Calculated properties

| Formula | Space group | Theory | Remark | Result | observed |
|---|---|---|---|---|---|
| BaTa2O6 | Fm-3m | HSE06 | - | calculated Eg^dir 3.43 eV | BaTa2O6 (tetragonal, P4/mbm): band gap = 3.8 eV |
| rhombohedral LuAuO₂ | R3̄m | HSE06 | - | calculated Eg^dir 3.52 eV | - |
| orthorhombic Hg₂ZnS₃ | Cmc2₁ | HSE06 | - | calculated Eg^dir 1.29 eV | - |
| SnGeO4 | I41md | HSE06 | - | calculated Eg^dir 3.06 eV; calculated band gap with SOC 3.06 eV | - |
| rhombohedral ordered Bi₂Te₂.₅S₀.₅ | R3̄m | HSE06 | - | calculated Eg^dir 0.72 eV | - |
| cubic barium sulfide | Pm3̄m | PBE0 | - | calculated Eg^dir 3.22 eV; calculated band gap with SOC 3.13 eV; density 5.04 g/cm³; E_hull (compound itself excluded from the hull) 207 meV atom⁻¹ | BaS (cubic, Fm-3m): density = 4.25 g/cm³ (298 K); BaS (phase not stated): smallest direct gap = 3.94 eV (2 K, at X); BaS (rock salt, Fm-3m): band gap = 3.8 eV |
| monoclinic LiVF₅ | C2/c | HSE06 | - | calculated Eg^dir 3.19 eV | - |
| CaDyScSe4 | Pnma | HSE06 | 4f levels left out | calculated Eg^dir 1.79 eV | - |